Simulation summary

InAlPBi [P-4m2] / SG4 / K_0 54 GPa
Ti2GeN [P6_3/mmc] / HSE06 / K_0 191 GPa
Ca3La3Rh3Pd2Pt [C2] / PET-OMat-S (machine-learned potential) / K_0 62 GPa
Cu2AgNi3O6 [C2/m] / r2SCAN (remark: doubtful: the cell is unstable against strain in DFT) / K_0 177 GPa
KBiSeTe [R3m] / PBEsol / K_0 31 GPa
LaTaN2O [Ima2] / r2SCAN / K_0 198 GPa
MgScNO [Pmma] / PBEsol / K_0 141 GPa
TiIrPtNi [Pmmm] / MACE-MPA-0 (machine-learned potential) / K_0 254 GPa
ordered ZnSn0.5Si0.5O3 [R3] / rigid-ion Morse (force field) / K_0 218 GPa
YSc2InN4 [Pmm2] / PBEsol / K_0 189 GPa
CdSnO3 [P2_1/m] / WC / K_0 109 GPa [observed: CdSnO3 (phase not stated): bulk modulus = 185 GPa]
MgSrCu2 [P63/mmc] / PET-OMAD-S (machine-learned potential) / K_0 38 GPa